Calculated properties

Compound  Symmetry  Method  Remark  Result
Ti2V2Mo3  No. 12  r2SCAN  -  V NQCC (absolute value) 1.21 MHz; highest nuclear quadrupole resonance frequency of vanadium 0.232 MHz
ScRhCuSn  No. 216  r2SCAN  -  formation enthalpy -0.6 eV atom⁻¹
AgCuPd2F8  No. 2  r2SCAN  -  formation enthalpy -1.5 eV atom⁻¹
KNaEuTaO5  P4/nmm  r2SCAN  -  net magnetization 0.0 Bohr magnetons per atom
La8CuAu2  C2/m  r2SCAN  -  first-neighbor distance r(La–Au) 3.00 Å; first-neighbor distance r(La–Cu) 3.10 Å
CsRbNaBP2  No. 12  r²SCAN+rVV10  -  formation enthalpy -0.5 eV atom⁻¹
ZnNiF4  No. 15  r²SCAN+U  -  V_zz at the Zn nucleus -3.95 ×10²¹ V/m²; EFG asymmetry parameter η at the Zn site 0.53; Zn NQCC (absolute value) 11.6 MHz; highest nuclear quadrupole resonance frequency of zinc 3.33 MHz; V_zz at the Ni nucleus -0.69 ×10²¹ V/m²; EFG asymmetry parameter η at the Ni site 0.77
InCrZrS3  No. 63  r2SCAN  -  G-modulus 26.7 GPa; Young's modulus E 66.3 GPa; Poisson ratio 0.24; crystallographic density D_x 4.64 g cm⁻³; bulk modulus B 38.5 GPa; universal anisotropic index 1.8
GdFe(CN)6·4H2O  Cmcm  HSE06  -  calculated minimum direct band gap 2.85 eV
LaNi2GeSb  No. 129  HSE06  -  calculated bandgap energy 0.0 eV
Ba3Se2S  No. 71  r²SCAN+rVV10  -  electron DOS effective mass 1.0 m0; N_c at 300 K 2.5e+19 cm⁻³; energy separation to the next conduction band 0.43 eV; valence-band hole effective mass 0.86 m0; effective hole mass for density of states calculations 2.0 m0; effective density of states in the valence band at 300 K 6.9e+19 cm⁻³
Ba3AgSi2O8  No. 12  r2SCAN  elastically unstable  elastic constant C44 -20.3 GPa; elastic constant C55 38.1 GPa; elastic constant C66 -21.3 GPa; elastic constant C15 15.1 GPa; elastic constant C25 -8.3 GPa; elastic constant C35 7.3 GPa
Hf2Ir  No. 227  r2SCAN  -  wavelength of the dip in R(λ) 480 nm; dip reflectivity R_dip 45 %
Fr2YAgF6  Fm-3m  r2SCAN  -  V_zz at the Fr nucleus 0.00 ×10²¹ V/m²; V_zz at the Ag nucleus 0.00 ×10²¹ V/m²; V_zz at the Y nucleus 0.00 ×10²¹ V/m²; V_zz at the F nucleus 2.80 ×10²¹ V/m²; EFG asymmetry parameter η at the F site 0.00
Ti3S4  No. 12  r2SCAN  -  bulk resistivity times mean free path along the axis where the product is largest 34.7 ×10⁻¹⁶ Ω m²; spin polarization P of the electric current -15 %
NaScNp2O8  No. 65  r2SCAN  -  net magnetization 0.0 Bohr magnetons per atom